Simulation summary

tetragonal ReWO6 in P4/mmm, at 3 GPa by DFT-r2SCAN -> calculated band gap 0.0 eV